Computed values

crystal	system	functional	remark	result
free-standing (011) slab of polar orthorhombic (Pca21) Hf0.5Zr0.5O2 with 8 cation layers	each surface loses 1 O per 37 Å² cell and gains 2 Cl per atom lost, polar direction c, Hf and Zr ordered in alternate layers, face polarities refer to the film as cut	one-shot HSE06 on r2SCAN+rVV10 orbitals and geometries	not checked against measurements; the film left that phase as it relaxed, and what it became depends on the search; the k-mesh can miss a band edge	ionization potential of the positively poled surface 8.88 eV; ionization energy (IE) at the face with negative polarization charge 8.95 eV; electron affinity E_vac − E_C on the side with positive bound polarization charge 3.78 eV; E_ea (negatively polarised face) 3.85 eV; calculated VBM–CBM gap (counting any surface states) 5.10 eV
free-standing (111) slab of polar orthorhombic (Pca21) HfO2 with 4 cation layers	polar axis along c, 1×2 supercell, 1 O²⁻ transferred from the negative to the positive surface per 90 Å²	one-shot HSE06 on r2SCAN+rVV10 orbitals and geometries	this method missed its lab check; the k-mesh can miss a band edge	bulk-based ionization potential (IP) of the positive polar face 8.39 eV; bulk-based ionization potential (IP) of the negative polar face 8.03 eV
free-standing (111) slab of polar orthorhombic (Pca21) ZrO2 with 4 cation layers	polar c axis, 46 Å² surface cell with 4 H2O adsorbed per face and 1 H⁺ moved from the P+ face to the P− face	one-shot HSE06 on r2SCAN+rVV10 orbitals and geometries	not checked against measurements; some molecules are loosely bound and turn easily; sensitive to the arrangement of H; the k-mesh can miss a band edge	ionization potential of the positively poled surface 7.09 eV; ionization energy (IE) at the face with negative polarization charge 6.30 eV; electron affinity E_vac − E_C on the side with positive bound polarization charge 1.35 eV; E_ea (negatively polarised face) 0.56 eV; calculated VBM–CBM gap (counting any surface states) 5.74 eV